SnZnAg2TeS3 (space group Cm) | Boltzmann equation in r2SCAN | proportion of κL due to wave-like phonon tunnelling at room temperature (Boltzmann equation, r2SCAN): 12.38 % | ratio of maximum to minimum directional lattice thermal conductivity at room temperature from the Boltzmann transport equation with the r2SCAN functional: 1.64 | r2SCAN BTE phonon thermal conductivity κph in the direction of poorest heat conduction at room temperature: 0.68 W m-1 K-1 | mode-averaged phonon linewidth normalized by frequency at room temperature with the r2SCAN meta-GGA: 4.9 % | average κL at room temperature (BTE, r2SCAN): 0.91 W m-1 K-1
HfSc2O5 (space group Cmcm), gap: G0W0, wavelength: 355, thickness: 500 | r2SCAN with independent particles and G0W0's gap, at long wavelengths | zero-frequency IPA refractive index n(0): 1.86 | zero-frequency birefringence at the independent-particle level: 0.031
BiNdO2Cl2 (space group P4/nmm), temperature: 300 | Boltzmann equation in the hybrid HSE06+D3 | average κL at room temperature (HSE06, BTE): 2.79 W m-1 K-1 | smallest principal value of the HSE06 BTE lattice thermal conductivity tensor at room temperature: 1.00 W m-1 K-1 | ratio of maximum to minimum directional lattice thermal conductivity at room temperature from the Boltzmann transport equation with HSE06: 3.70 | mean fractional phonon linewidth ⟨Γ/ω⟩ at room temperature from HSE06: 3.3 % | off-diagonal share of the phonon thermal conductivity at room temperature calculated with HSE06: 8.04 %
Sn3BaO4 (space group P-62c) | hybrid DFT (HSE06) | formation enthalpy: -1.69 eV per atom